Calculations on a neutral Pb vacancy in Pb2AuI7 [P-1] (30-atom cell) with HSE yield a theoretical gap between filled and empty levels of 1.435 eV.